Simulation summary

Within r2SCAN meta-GGA, Al5Ru (P-62m, #189) is found to have a ρλ along the c-axis of 12.26 10⁻¹⁶ Ω m².
Within r2SCAN meta-GGA, Ni2P2Sr (I4/mmm, #139) is found to have a ρλ along the c-axis of 25.71 10⁻¹⁶ Ω m².
NbRuZn (P6_3/mmc, #194) was studied in DFT (PBEsol), where its ρλ along the c-axis equals 5.827 10⁻¹⁶ Ω m².
Within r2SCAN meta-GGA, CaGa2MgPd2 (P-3m1, #164) is found to have a ρλ along the c-axis of 21.66 10⁻¹⁶ Ω m².
Within DFT (PBEsol), BaGe2Si2 (P-3m1, #164) is found to have a ρλ along the c-axis of 27.98 10⁻¹⁶ Ω m².
Within r2SCAN meta-GGA, Ag2Al3La (P6/mmm, #191) is found to have a ρλ along the c-axis of 23.11 10⁻¹⁶ Ω m².
Within r2SCAN meta-GGA, GaSr5 (P4/mmm, #123) is found to have a ρλ along the c-axis of 33.07 10⁻¹⁶ Ω m².
Within r2SCAN meta-GGA, CuPd3 (I4/mmm, #139) is found to have a ρλ along the c-axis of 9.573 10⁻¹⁶ Ω m².
Within DFT (PBEsol), BaGe2LaSi2 (P-3m1, #164) (cell parameters taken from BaLaAl2Ge2) is found to have a ρλ along the c-axis of 23.28 10⁻¹⁶ Ω m².
CdLaMgZn2 (I-4m2, #119) (cell parameters taken from MgLaZn2In) was studied in DFT (PBEsol), where its ρλ along the c-axis equals 13.50 10⁻¹⁶ Ω m².
Within DFT (PBEsol), Nb3ScZr2 (P-62m, #189) is found to have a ρλ along the c-axis of 11.13 10⁻¹⁶ Ω m².
TiMg (P4/nmm) was studied in DFT (PBEsol), where its ρλ along the c-axis equals 43.65 10⁻¹⁶ Ω m².